Q: What does HISS give for K3Rb3H4Cl2 (C2, no. 5) (remark: without LO-TO splitting)?
A: The maximum zone-center phonon frequency (no LO-TO splitting) is 659 1/cm.

Task: estimate the GFN1-xTB (tight binding) result for GaAl3SbAs3 (P3m1, no. 156) (remark: without LO-TO splitting).
Answer: maximum zone-center phonon frequency (no LO-TO splitting) 386 1/cm

Task: estimate the MACE-MPA-0 (machine-learned potential) result for Ca2Co2SiN (Immm, no. 71) (remark: without LO-TO splitting).
Answer: maximum zone-center phonon frequency (no LO-TO splitting) 699 1/cm

Q: What does r2SCAN give for MnFePdNi (P2/m, no. 10) (remark: not the ground state; without LO-TO splitting)?
A: The maximum zone-center phonon frequency (no LO-TO splitting) is 293 1/cm.

Task: estimate the r2SCAN result for MnFe3 (P63/mmc) (remark: doubtful; without LO-TO splitting).
Answer: maximum zone-center phonon frequency (no LO-TO splitting) 295 1/cm

Q: What does MACE-MPA-0 (machine-learned potential) give for Mn3FeNi2 (P4/mmm) (remark: without LO-TO splitting)?
A: The maximum zone-center phonon frequency (no LO-TO splitting) is 233 1/cm.

Task: estimate the PET-OMat-S (machine-learned potential) result for Sm2YMn4Sn4 (Immm, no. 71) (remark: without LO-TO splitting).
Answer: maximum zone-center phonon frequency (no LO-TO splitting) 212 1/cm

Task: estimate the PET-OMAD-S (machine-learned potential) result for LaAu4Al3 (P4/mmm, no. 123) (remark: without LO-TO splitting).
Answer: maximum zone-center phonon frequency (no LO-TO splitting) 376 1/cm

Q: What does PBEsol give for rubidium hexafluoroplatinate(IV) (P-3m1, no. 164) (remark: without LO-TO splitting)?
A: The maximum zone-center phonon frequency (no LO-TO splitting) is 579 1/cm.

Task: estimate the vdW-DF2 result for ZnBr3 (C2) (remark: doubtful: it relaxed to a cell whose proportions differ from the given one's by over 8%; without LO-TO splitting).
Answer: maximum zone-center phonon frequency (no LO-TO splitting) 194 1/cm

Task: estimate the MEAM (force field) result for Cr2Fe (Fmmm) (remark: without LO-TO splitting).
Answer: maximum zone-center phonon frequency (no LO-TO splitting) 253 1/cm

Q: What does PBEsol give for K2Ge2Se5 (P21/c, no. 14) (remark: without LO-TO splitting)?
A: The maximum zone-center phonon frequency (no LO-TO splitting) is 318 1/cm.

Task: estimate the r2SCAN result for cubic magnesium germanide (remark: without LO-TO splitting).
Answer: maximum zone-center phonon frequency (no LO-TO splitting) 264 1/cm

Task: estimate the PET-OMat-S (machine-learned potential) result for Hg2BeSeTe2 (P3m1, no. 156) (remark: without LO-TO splitting).
Answer: maximum zone-center phonon frequency (no LO-TO splitting) 463 1/cm

Task: estimate the SevenNet-l3i5 (machine-learned potential) result for ZnIn2S2TeSe (P1, no. 1) (remark: without LO-TO splitting).
Answer: maximum zone-center phonon frequency (no LO-TO splitting) 285 1/cm

Task: estimate the MACE-MPA-0 (machine-learned potential) result for Ga3In2N4Sb (Cm, no. 8) (remark: without LO-TO splitting).
Answer: maximum zone-center phonon frequency (no LO-TO splitting) 526 1/cm

Task: estimate the PET-OMat-S (machine-learned potential) result for Ta2MoGe2Si4 (C222) (remark: without LO-TO splitting).
Answer: maximum zone-center phonon frequency (no LO-TO splitting) 394 1/cm

Q: What does PBEsol give for Ba2ScNbO6 (Amm2, no. 38) (-4.5% biaxial strain in the (010) plane) (remark: without LO-TO splitting)?
A: The maximum zone-center phonon frequency (no LO-TO splitting) is 860 1/cm.

Task: estimate the MACE-MPA-0 (machine-learned potential) result for PbCuPt2O6 (Cmmm, no. 65) (remark: without LO-TO splitting).
Answer: maximum zone-center phonon frequency (no LO-TO splitting) 540 1/cm

Task: estimate the r2SCAN+D3(BJ) result for C14H14N4O6 (P-1, no. 2) (-1.5% uniaxial strain along [100]) (remark: without LO-TO splitting).
Answer: maximum zone-center phonon frequency (no LO-TO splitting) 3459 1/cm

Q: What does PET-OMat-S (machine-learned potential) give for CePtZn2 (Cmcm, no. 63) (remark: without LO-TO splitting)?
A: The maximum zone-center phonon frequency (no LO-TO splitting) is 185 1/cm.

Q: What does r2SCAN give for Sc2N3 (P-3m1, no. 164) (on the lattice of U2N3) (remark: without LO-TO splitting)?
A: The maximum zone-center phonon frequency (no LO-TO splitting) is 385 1/cm.

Task: estimate the PBEsol result for Ti3V3MoMn (R-3, no. 148) (remark: without LO-TO splitting).
Answer: maximum zone-center phonon frequency (no LO-TO splitting) 324 1/cm

Q: What does PET-MAD-S 1.6 (machine-learned potential) give for Al4BPAs4 (Imm2) (remark: without LO-TO splitting)?
A: The maximum zone-center phonon frequency (no LO-TO splitting) is 593 1/cm.

Task: estimate the PBEsol result for HfPd2In (P4/mmm, no. 123) (-0.8% biaxial strain in the (001) plane) (remark: without LO-TO splitting).
Answer: maximum zone-center phonon frequency (no LO-TO splitting) 163 1/cm

Task: estimate the PBEsol result for ZnIn5 (Cmmm, no. 65) (remark: without LO-TO splitting).
Answer: maximum zone-center phonon frequency (no LO-TO splitting) 120 1/cm

Task: estimate the MACE-MPA-0 (machine-learned potential) result for Ti3B2O (C2/m, no. 12) (remark: without LO-TO splitting).
Answer: maximum zone-center phonon frequency (no LO-TO splitting) 574 1/cm

Q: What does PET-OMAD-S (machine-learned potential) give for Ta4Ti3W (P4/mmm, no. 123) (remark: without LO-TO splitting)?
A: The maximum zone-center phonon frequency (no LO-TO splitting) is 219 1/cm.

Task: estimate the SevenNet-l3i5 (machine-learned potential) result for CrMoSi3C5 (R3m) (remark: without LO-TO splitting).
Answer: maximum zone-center phonon frequency (no LO-TO splitting) 935 1/cm

Task: estimate the MACE-MPA-0 (machine-learned potential) result for Mo4AgGeC2 (P-6m2, no. 187) (remark: without LO-TO splitting).
Answer: maximum zone-center phonon frequency (no LO-TO splitting) 369 1/cm

Q: What does SG4 give for Au2CdSiSe2Te2 (Fmm2, no. 42) (remark: without LO-TO splitting)?
A: The maximum zone-center phonon frequency (no LO-TO splitting) is 354 1/cm.

Task: estimate the PET-OMAD-S (machine-learned potential) result for BaAl4 (I4/mmm, no. 139) (+0.75% biaxial strain in the (001) plane) (remark: without LO-TO splitting).
Answer: maximum zone-center phonon frequency (no LO-TO splitting) 318 1/cm